DFT results

When N replacing O, plus added H, near the interface of an amorphous HfO$_2$ layer on amorphous InGaZn$_4$O$_7$ (6.7 angstroms inside the InGaZn$_4$O$_7$ (amorphous) from interface 1) is calculated with r2SCAN (remark: one site in one model; includes a wider rearrangement of the stack; an unsure charge correction; its depth differs with its charge; the passivant doesn't stay bonded at the defect; not checked against measurements), the binding energy versus interstitial H 5.8 Å into amorphous InGaZn$_4$O$_7$, positive if bound, p-type limit with E$_F$ at the a-InGaZn$_4$O$_7$ VBM is 0.81 eV.